According to PBE0-D3(BJ), gaseous CH3C(CH2)NCH2 has a shortest C-H distance of 1.080 Å, a longest C-H distance of 1.10 Å, a shortest C-N distance of 1.260 Å, a longest C-N distance of 1.40 Å, a shortest C-C distance of 1.330 Å and a longest C-C distance of 1.49 Å. According to HSE06 + Boltzmann transport with a constant relaxation time, Lu₂Cu₂In (P4/mbm) (at the r2SCAN equilibrium geometry) (remark: the same calculation in r2SCAN missed its lab check on Hall coefficients for a constant mean free path; so anisotropic that a polycrystal's value can lie far from the mean) has an ordinary weak-field Hall coefficient at 295 K (negative if electron-like) (field along a) of 2.28 ×10⁻¹⁰ m³/C, an ordinary weak-field Hall coefficient at 295 K (negative if electron-like) (field along c) of 1.13 ×10⁻¹⁰ m³/C and an ordinary weak-field Hall coefficient at 295 K (negative if electron-like) (averaged over directions) of 1.90 ×10⁻¹⁰ m³/C. At the HSE06 on r²SCAN geometries level, a Ga atom (neighbours O at 1.84, 1.86, 1.99, 2.01 and 2.11 Å; nearest metal Ga at 2.83 Å; 3.4 Å from the defect) at interstitial H (charge +1; as a hydroxyl; nearest metals Ga at 2.4 Å, Ga at 2.6 Å, Ga at 2.6 Å, Ga at 2.8 Å and Ga at 3.4 Å) in amorphous GaZnO_x (Ga/Zn = 5/1) (remark: such values missed their lab check; a learned potential made the glass; includes a lasting rearrangement of the glass) shows a quadrupole coupling C_Q of ⁷¹Ga of -18.0 MHz and a field-gradient asymmetry η of 0.82. According to r²SCAN-D4//ωB97X-D3(BJ), the gas-phase ion-pair formation e⁻ + InMe(NMe2)2 → InMe(NMe2)⁺ + NMe2⁻ + e⁻ (remark: not checked against measurements) has a thermochemical threshold energy at 0 K of 7.95 eV. At the RPBE//rev-vdW-DF2 level, Al(iPr-amd)Cl adsorbed on Al/Ni-terminated NiAl(110) (iPr-amd: N,N'-diisopropylacetamidinate) (remark: the same calculation in rev-vdW-DF2 missed its lab check) shows a formation energy (against Al(s), CH4(g), NH3(g), HCl(g) and H2(g)) of 6.00 eV. According to collision-limit rate theory on PBE0-D3(BJ)//ωB97X-D3(BJ), the gas-phase formation of TiClI₃ and Al(CH₃)₂I from TiI₄ and Al(CH₃)₂Cl via ligand exchange (remark: not checked against measurements; no saddle was found, and the real rate may be far lower) has a log10 of an upper bound on the rate constant in cm³ molecule⁻¹ s⁻¹ (100 °C, high-pressure limit) of -9.7, a log10 of an upper bound on the rate constant in cm³ molecule⁻¹ s⁻¹ (200 °C, high-pressure limit) of -9.7, a log10 of an upper bound on the rate constant in cm³ molecule⁻¹ s⁻¹ (300 °C, high-pressure limit) of -9.6 and a log10 of an upper bound on the rate constant in cm³ molecule⁻¹ s⁻¹ (400 °C, high-pressure limit) of -9.6. At the rev-vdW-DF2 level, Zn(C₂H₅)₂(ads) on Cl-precovered Rh(111) with an Cl areal density of 6.0 × 10^14 cm⁻² (lateral cell area: 1.01 nm²) shows a net Bader charge on the adsorbate of 0.19 e, a work function change on adsorption of -0.39 eV and a highest harmonic wavenumber of the adsorbate of 2998 cm-1. At the r²SCAN+rVV10 level, one Kr atom in amorphous SiO2 of ordinary density, built by bond switching (at one cell's lowest site, centred 3.2 Å from the nearest atom of the undisturbed glass, closest contact Kr to O 3.24 Å) (remark: not checked against measurements; the glass is a bond-switching model) shows a solution energy (from the free gas, negative if bound) of -0.28 eV and a zero-point correction to the solution energy of 0.01 eV. According to HSE06 on r²SCAN geometries, a Ga atom (bonded to 4 O; 3.70 Å from the defect) at an O vacancy holding one H (charge +1; as H on metal; the missing O was bonded to 2 Ga and 1 Zn; nearest metals Ga at 1.8 Å, Ga at 2.1 Å, Ga at 3.2 Å, Zn at 3.4 Å and Zn at 3.4 Å) in a-In–Ga–Zn–O with cation ratio In:Ga:Zn = 1:1:2 (remark: such values missed their lab check; a learned potential made the glass; includes a lasting rearrangement of the glass) has a quadrupole coupling C_Q of ⁷¹Ga of 10.5 MHz. According to RPBE on r²SCAN+rVV10 geometries, Cd on pristine free-standing 1L h-BN (single atom) (remark: not checked against measurements) has a barrier to pass through the sheet from where it lands of 10.36 eV. According to ωB97M-V/SMD//B3LYP-D4, the reaction of H₂O₂ with Y(OH)₂(H₂O)–OY(OH)₂(H₂O) (model compound for Y₂O₃) in water that cleaves the Y–O linkage but not the reagent's O–O bond (1 M etchant, 3 extra explicit solvent waters, competing path to the lowest found, bond from metal to incoming group forms first) (remark: this method missed its lab check; the metal has fewer neighbors than in many solids, so may react far more easily than its film; the metal may hold too few waters; ωB97M-V's barriers on metals are below measured ones; forms with a further bridge, which can be much lower, were left out) has a Gibbs energy barrier at 25 °C (largest rise from the reactants or any minimum reached first) of 55.4 kJ/mol. According to HISS, extra H atom at an interstitial site near the amorphous HfO₂/amorphous InGaZnO₄ interface (5.6 Å inside a-HfO₂ from interface 2, coordinated by 1 O (q = +1) or 2 Hf (q = -1)) (remark: one site in one model; shallow levels aren't counted) has a stable charge across the gap of amorphous InGaZnO4 of 1 e. At the DFT-PBEsol level, the Σ33 (714)[11-2] symmetric tilt grain boundary in rock-salt TiN (remark: not checked against measurements) shows a work of separation of 2.81 J/m². At the ωB97M-V/SMD//B3LYP-D4 level, the aqueous cleavage of the Si-Si bond of SiH2(SiH3)-SiH3 (a cluster model of silicon) by water (helped by H3PO4) (3 further explicit waters, etchant at 1 mol/L, an alternative to the lowest path found, direct path with no adduct) (remark: this method missed its lab check) shows a Gibbs energy barrier at 25 °C (largest rise from the reactants or any minimum reached first) of 154.7 kJ/mol. According to transition-state theory on r²SCAN+rVV10, a single Ir adatom on Ir(111) with In in a quarter of its top layer (remark: not checked against measurements; the added element's arrangement is assumed) has a rate per path of hopping in the easiest direction (25 °C) of 1.8e-05 s⁻¹, a rate per path of hopping in the easiest direction (100 °C) of 0.044 s⁻¹, a rate per path of hopping in the easiest direction (250 °C) of 320 s⁻¹ and a rate per path of hopping in the easiest direction (400 °C) of 43000 s⁻¹. At the DFT-r2SCAN level, a freestanding (100) thin film (t = 1.9 nm) of RuSi (Pm-3m) (13 atomic layers, Si-terminated on both sides, T = 300 K, transport along [010]) (remark: not checked against measurements) shows a ballistic conductance per width of 15.7 G₀/nm, a ballistic conductance per cross-sectional area of 0.643 ×10¹⁵ S/m², a ratio to the bulk's ballistic conductance per area of 1.48 and a ratio to the bulk's conductivity (at the same constant relaxation time) of 0.766.